WC predicts that LiGaSeS [I2<sub>1</sub>2<sub>1</sub>2<sub>1</sub>] (remark: doubtful: it includes the strain energy of another functional's geometry) has a heat of formation of -1.00 eV/atom.
r2SCAN predicts that Zr<sub>3</sub>Nb<sub>2</sub>N<sub>5</sub> [C2/m] has a heat of formation of -1.63 eV/atom.
r2SCAN+rVV10 gives AgCd<sub>2</sub>GaSe<sub>4</sub> [I-42m] a heat of formation of -0.62 eV/atom.
SevenNet-0 (machine-learned potential) gives Bi<sub>3</sub>Se<sub>3</sub>O [P6<sub>3</sub>/m] a heat of formation of -0.49 eV/atom.
BEEF-vdW predicts that YSc2Hf3N6 [C2/m] (remark: doubtful: it includes the strain energy of another functional's geometry) has a heat of formation of -1.80 eV/atom.
r2SCAN+D3(BJ) gives a 2D sheet of Hf<sub>4</sub>S<sub>5</sub>SeTe<sub>2</sub> [Pm] (1 layer) a heat of formation of -1.54 eV/atom.
PET-OMat-S (machine-learned potential) predicts that LaScCu4 [P6/mmm] has a heat of formation of -0.23 eV/atom.
PBEsol predicts that HfTa4C4 [I4/m] has a heat of formation of -0.74 eV/atom.
HSE06 predicts that BaLaAu<sub>2</sub>Zn<sub>2</sub> [P-3m1] has a heat of formation of -0.61 eV/atom.
PET-OMat-S (machine-learned potential) gives TiAuZn<sub>2</sub> [F-43m] a heat of formation of -0.27 eV/atom.
PET-OMAD-S (machine-learned potential) gives Ti<sub>4</sub>SiCN [Cmc2<sub>1</sub>] a heat of formation of -1.20 eV/atom.
r2SCAN+D3(BJ)-ATM gives Zr<sub>3</sub>TaSe<sub>8</sub> [C2/m] a heat of formation of -1.39 eV/atom.